Task: estimate the SCAN+rVV10 result for Ba4MgCd [P4/mmm].
Answer: volume 47.4 Å3/atom

Task: estimate the hybrid DFT (HSE06) result for orthorhombic K2S [Pnma].
Answer: calculated minimum direct band gap 3.344 eV

Task: estimate the MACE-MPA-0+D3(BJ) (machine-learned potential) result for monoclinic SrOCl [C2/m].
Answer: polycrystalline shear modulus in the Voigt-Reuss-Hill approximation 21.04 GPa, Young's modulus (Voigt–Reuss–Hill average) 54.97 GPa and isotropic Poisson ratio (VRH) 0.307

Task: estimate the DFT (r2SCAN) result for cubic Hf3ZnN [Pm-3m].
Answer: density of states within about 0.2 eV of the Fermi energy 0.476 states/eV per atom, orientationally averaged unscreened plasma frequency 3.980 eV and product of resistivity and electron mean free path, averaged over directions 14.95 10⁻¹⁶ Ω m²

Task: estimate the DFT (r2SCAN) result for Tl3VSe4 [I-43m].
Answer: volume 29.9 Å3/atom

Q: What does DFT (r2SCAN) give for BaSrMg2Ge2 [P4mm]?
A: The density of states within about 0.4 eV of the Fermi energy is 0.090 states/eV per atom and the maximum phonon frequency at Γ (simulation cell) is 273.9 1/cm.

Task: estimate the DFT (PBEsol) result for monoclinic BaSiP2O8 [C2/m] (-3% uniaxial strain along [010]).
Answer: strain energy 8.870 meV per atom and uniaxial stress (tension positive) -7.602 GPa

Task: estimate the vdW-DF2 result for triclinic Cd2SnGeBr8 [P-1].
Answer: formation energy from the elements -1.04 eV atom⁻¹

Q: What does DFT (r2SCAN) give for monoclinic RbSnTe2F [P2_1/m] (on the lattice of RbSnSe2F)?
A: The density of states within about 0.2 eV of the Fermi energy is 0.151 states/eV per atom.

Task: estimate the PET-OMAD-S (machine-learned potential) result for tetragonal Ta2WSi2 [P4/mbm].
Answer: volume 15.0 Å3/atom

Task: estimate the r2SCAN+rVV10 result for tetragonal Ti2WIn [P4/mmm].
Answer: formation energy from the elements -0.23 eV atom⁻¹

Task: estimate the DFT (r2SCAN) result for tetragonal TiNbGa2 [P4/mmm].
Answer: calculated bandgap energy 0.00 eV

Q: What does Stillinger-Weber (force field) give for rhombohedral Cd3HgS2Te2 [R3m]?
A: The single-crystal elastic constant C44 is 23.14 GPa, the isotropic Poisson ratio (VRH) is 0.290, the polycrystalline longitudinal sound velocity is 3.612 km/s, the transverse sound velocity vt of the polycrystalline aggregate is 1.963 km/s and the Debye temperature from elastic constants is 212.0 K.

Q: What does WC give for tetragonal Ti2NbSi2 [P4/mbm]?
A: The density of states within about 0.4 eV of the Fermi energy is 0.514 states/eV per atom.

Q: What does DFT (PBEsol) give for ZrAlN2 [I41/amd]?
A: The bulk modulus B0 is 253 GPa.

Q: What does DFT (r2SCAN) give for tetragonal TiPtPd2 [P4/mmm] (remark: doubtful: the average over energy may be far from the value at the Fermi level itself, and can even change the other way)?
A: The density of states within about 0.2 eV of the Fermi energy is 0.350 states/eV per atom and the average Fermi velocity is 2.669 10⁵ m/s.

Q: What does PET-OMAD-S (machine-learned potential) give for tetragonal MgZr2Rh [P4mm] (+1.5% uniaxial strain along [110])?
A: The volume is 19.2 Å3/atom.

Task: estimate the DFT-LDA result for W2TiSiC4 [P3m1] (-1% biaxial strain in the (0001) plane).
Answer: calculated bandgap energy 0.00 eV

Task: estimate the DFT-LDA result for orthorhombic CN2OS2 [P2_12_12_1].
Answer: calculated bandgap energy 2.22 eV

Q: What does DFT (PBEsol) give for tetragonal Y3Pd2Cu [P4/mmm]?
A: The formation energy from the elements is -0.65 eV atom⁻¹.

Q: What does r2SCAN+SOC give for rhombohedral Ti3Mo3Sb2 [R32]?
A: The formation energy from the elements is -0.36 eV atom⁻¹.

Task: estimate the optB88-vdW result for tetragonal Ba3PtO4 [I4/mmm].
Answer: formation energy from the elements -2.48 eV atom⁻¹

Q: What does DFT (PBEsol) give for Mg2ScAl3O8 [R-3m]?
A: The transverse sound velocity vt of the polycrystalline aggregate is 5.041 km/s and the Debye temperature from elastic constants is 773.9 K.

Q: What does DFT (PBEsol) give for tetragonal In4BP5 [I-4m2]?
A: The Debye temperature from elastic constants is 320.8 K.